DFT results

r2SCAN meta-GGA predicts that HfZr2Ru5B2 in P4/mbm, tetragonal has an optical reflectivity R at 450 nm of 56 %, an optical reflectivity R at 550 nm of 52 %, an optical reflectivity R at 633 nm of 48 % and an optical reflectivity R at 650 nm of 47 %.
r²SCAN+rVV10 gives Pt2Te3 in R-3c, rhombohedral an optical reflectivity R at 450 nm of 51 %, an optical reflectivity R at 550 nm of 54 %, an optical reflectivity R at 633 nm of 50 % and an optical reflectivity R at 650 nm of 51 %.
r2SCAN meta-GGA predicts that ordered ScGa1.5Al0.5 in P63/mmc, hexagonal has an optical reflectivity R at 450 nm of 58 %, an optical reflectivity R at 550 nm of 54 %, an optical reflectivity R at 633 nm of 56 % and an optical reflectivity R at 650 nm of 56 %.
r2SCAN meta-GGA gives Pd8Al2Si in C2/m, monoclinic an optical reflectivity R at 450 nm of 50 %, an optical reflectivity R at 550 nm of 57 %, an optical reflectivity R at 633 nm of 59 % and an optical reflectivity R at 650 nm of 59 %.